Computed values

## underdense amorphous InGaZnO4 of density 4.75 g/cm³, In atom (bonded to 4 O at 2.03 to 2.25 Å), non-defective cell, melt-quench realization 3
r2SCAN results
remark: such values missed their lab check, which had only other elements; a learned potential made the glass
quadrupole coupling constant C_Q of ¹¹⁵In: 385 MHz
quadrupolar asymmetry: 0.65